Simulation summary

r2SCAN+rVV10 predicts that ordered PbTe0.5S0.5 [R-3m, no. 166] has a shear modulus of 29 GPa and a Young's modulus of 74 GPa.
r2SCAN predicts that Mg3Au2In [Pmc2_1, no. 26] has a shear modulus of 19 GPa and a Young's modulus of 52 GPa.
r2SCAN gives RuNbO4 [Cmmm] a shear modulus of 84 GPa and a Young's modulus of 228 GPa.
r2SCAN+rVV10 predicts that NiAl2Se4 [P-3m1, no. 164] has a shear modulus of 22 GPa and a Young's modulus of 56 GPa.
r2SCAN+rVV10 predicts that Li2Sr2Nb3O10 [I4/mmm, no. 139] has a shear modulus of 80 GPa and a Young's modulus of 198 GPa.
r2SCAN predicts that WNiB [Pnma, no. 62] has a shear modulus of 178 GPa and a Young's modulus of 453 GPa.
r2SCAN+U predicts that Mn2CrSbO6 [P2_1/c, no. 14] has a shear modulus of 94 GPa and a Young's modulus of 243 GPa.
r2SCAN gives FeCoSn2 [P2/m, no. 10] a shear modulus of 58 GPa and a Young's modulus of 147 GPa.